DFT results

When polar orthorhombic (Pca21) ZrO2 with Lu on 12.5% of the cation sites and compensating vacancies on 3.12% of the O sites (stress-free, one quasi-random Zr28Lu4O62 cell, uniform polarization reversal through the tetragonal structure) is calculated with r2SCAN+rVV10 (remark: not checked against measurements), the energy of the reversed state relative to the start, with the dopants left in place is 0.9 meV per formula unit and the spontaneous polarization (half the charge switched along c) is 36.9 μC/cm². We ran DFT (r2SCAN) on polar orthorhombic (Pca21) HfO2 with Mo on 6.25% of the cation sites and compensating vacancies on 3.12% of the cation sites (stress-free, one quasi-random Hf29Mo2O64 cell, uniform polarization reversal with the polar and spacer layers swapping roles) (remark: not checked against measurements) and found that its energy of the reversed state relative to the start, with the dopants left in place is 8.6 meV per formula unit and its spontaneous polarization (half the charge switched along c) is 53.3 μC/cm². When polar orthorhombic (Pca21) Hf0.5Zr0.5O2 with V on 6.25% of the cation sites and N on 3.12% of the anion sites (stress-free, one quasi-random Hf15Zr15V2O62N2 cell, uniform polarization reversal with the polar and spacer layers swapping roles) is calculated with DFT (LDA) (remark: not checked against measurements), the energy of the reversed state relative to the start, with the dopants left in place is 16.8 meV per formula unit and the spontaneous polarization (half the charge switched along c) is 52.2 μC/cm². When polar o-Hf0.5Zr0.5O2 with 6.25% of the cations replaced by Sc and 1.56% of the O sites left vacant as compensation (film orientation (111), biaxial strain -3%, one Hf15Zr15Sc2O63 SQS, switching path: uniform, via Pbcm, oxygen through the cation planes) is calculated with DFT-PBEsol (remark: not checked against measurements), the energy of the reversed state relative to the start, with the dopants left in place is 9.9 meV per formula unit and the spontaneous polarization (half the charge switched along c) is 70.6 μC/cm². We ran DFT (r2SCAN) on polar o-Hf0.5Zr0.5O2 with 3.12% of the cations replaced by Ca and 1.56% of the O sites left vacant as compensation (biaxially strained (+1%) (001) film, single Zr16Hf15CaO63 SQS, coherent polarization reversal through the tetragonal structure) (remark: not checked against measurements; the tetragonal structure is no minimum here, so the path may pass by others) and found that its energy of the reversed state relative to the start, with the dopants left in place is 14.5 meV per formula unit and its spontaneous polarization (half the charge switched along c) is 43.7 μC/cm². When polar o-HfO2 with 6.25% of the cations replaced by Yb and 1.56% of the O sites left vacant as compensation (zero stress, single Hf30Yb2O63 SQS cell, homogeneous polarization switching with polar and spacer layers interchanged) is calculated with r2SCAN+rVV10 (remark: not checked against measurements), the energy of the reversed state relative to the start, with the dopants left in place is 14.1 meV per formula unit and the spontaneous polarization (half the charge switched along c) is 50.0 μC/cm². When HfO2:(Sc,Nb) in the polar Pca2₁ phase, on 3.12% and 3.12% of cation sites respectively (zero stress, single Hf30ScNbO64 SQS cell, homogeneous polarization switching with polar and spacer layers interchanged) is calculated with r2SCAN+rVV10 (remark: not checked against measurements), the energy of the reversed state relative to the start, with the dopants left in place is -0.1 meV per formula unit and the spontaneous polarization (half the charge switched along c) is 54.0 μC/cm². When HfO2:(Y,Ta) in the polar Pca2₁ phase, on 3.12% and 3.12% of cation sites respectively (zero stress, single Hf30YTaO64 SQS cell, homogeneous polarization switching with polar and spacer layers interchanged) is calculated with DFT-PBEsol (remark: not checked against measurements), the energy of the reversed state relative to the start, with the dopants left in place is 0.1 meV per formula unit and the spontaneous polarization (half the charge switched along c) is 54.1 μC/cm². When polar o-ZrO2 with 3.12% of the cations replaced by Ca and 1.56% of the O sites left vacant as compensation (biaxially strained (+1%) (001) film, single Zr31CaO63 SQS, coherent polarization reversal by exchange of the polar and nonpolar spacer layers) is calculated with DFT-PBEsol (remark: not checked against measurements), the energy of the reversed state relative to the start, with the dopants left in place is 15.1 meV per formula unit and the spontaneous polarization (half the charge switched along c) is 46.6 μC/cm². We ran DFT (r2SCAN) on polar o-HfO2 with 3.12% of the cations replaced by Sr and 1.56% of the O sites left vacant as compensation (biaxially strained (+1%) (001) film, single Hf31SrO63 SQS, coherent polarization reversal through the tetragonal structure) (remark: not checked against measurements; the tetragonal structure is no minimum here, so the path may pass by others) and found that its energy of the reversed state relative to the start, with the dopants left in place is 24.7 meV per formula unit and its spontaneous polarization (half the charge switched along c) is 43.9 μC/cm². We ran DFT (r2SCAN) on Nb/N co-substituted polar orthorhombic Hf0.5Zr0.5O2, Nb at 12.5% of the cation sublattice and N at 6.25% of the anion sublattice (zero stress, single Hf14Zr14Nb4O60N4 SQS cell, homogeneous polarization switching with polar and spacer layers interchanged) (remark: not checked against measurements) and found that its energy of the reversed state relative to the start, with the dopants left in place is 28.7 meV per formula unit and its spontaneous polarization (half the charge switched along c) is 53.9 μC/cm². When w-AlN with 25% B on the cation sublattice, ordered as complete columns parallel to c (stress-free Al36B12N48 supercell, coherent polarization reversal via the layered hexagonal structure) is calculated with DFT-PBEsol (remark: not checked against measurements), the energy of the reversed state relative to the start, with the dopants left in place is 0.0 meV per formula unit. When wurtzite AlN with La on 25% of the cation sites, with the dopants filling adjacent basal planes in turn (stress-free, Al36La12N48 cell, uniform polarization reversal through the layered hexagonal structure) is calculated with r2SCAN+rVV10 (remark: not checked against measurements), the energy of the reversed state relative to the start, with the dopants left in place is 0.7 meV per formula unit and the spontaneous polarization (half the charge switched along c) is 113.4 μC/cm². When polar orthorhombic (Pca21) HfO2 with Al on 6.25% of the cation sites and compensating vacancies on 1.56% of the O sites ((111) film at -2% biaxial strain, one quasi-random Hf30Al2O63 cell, uniform polarization reversal with the polar and spacer layers swapping roles) is calculated with DFT (r2SCAN) (remark: not checked against measurements; the polar phase is strongly distorted), the energy of the reversed state relative to the start, with the dopants left in place is 12.1 meV per formula unit and the spontaneous polarization (half the charge switched along c) is 36.3 μC/cm². We ran DFT (LDA) on Hf0.25Zr0.75O2, polar orthorhombic Pca21 structure, O sublattice 4.69% vacant with no charge compensation (zero stress, single Zr24Hf8O61 SQS cell, homogeneous polarization switching with polar and spacer layers interchanged) (remark: not checked against measurements; an electronic state is unsure) and found that its energy of the reversed state relative to the start, with the dopants left in place is 18.9 meV per formula unit. When polar orthorhombic (Pca21) ZrO2 with Sc on 6.25% of the cation sites and compensating vacancies on 1.56% of the O sites ((001) film at +3% biaxial strain, one quasi-random Zr30Sc2O63 cell, uniform polarization reversal through the tetragonal structure) is calculated with DFT (r2SCAN) (remark: not checked against measurements; the tetragonal structure is no minimum here, so the path may pass by others), the energy of the reversed state relative to the start, with the dopants left in place is 5.9 meV per formula unit and the spontaneous polarization (half the charge switched along c) is 34.1 μC/cm².